Calculated properties

| formula | symmetry | system | functional | remark | result |
|---|---|---|---|---|---|
| YRuGa5 | P4/mmm | - | DFT-LDA | - | atomic volume 17.2 Å^3/atom |
| KHO | Cmc21 | - | r2SCAN meta-GGA | - | computed bandgap energy 4.56 eV |
| Sb2SO6 | C2/c | -1.5% biaxial strain in the (010) plane | DFT (PBEsol) | without LO-TO splitting | highest phonon wavenumber at q = 0 (without LO–TO splitting) 1116 cm-1 |
| CaAl2Te4 | Cccm | - | PET-OMat-S (machine-learned potential) | - | ΔEf -0.78 eV/atom |
| Ge2BiSbSe5 | Cm | - | DFT (PBEsol) | - | ΔEf -0.24 eV/atom |
| ScTlTe3 | Cmc21 | - | DFT-LDA | - | electronic density of states near the Fermi level (within about 0.2 eV) 0.145 states/eV per atom |
| TaNb3CN3 | P3m1 | - | HSE06 hybrid DFT | - | ΔEf -0.59 eV/atom |
| BaSr3Sn4O12 | P4/mmm | - | DFT (PBEsol) | - | static k value 64.2 |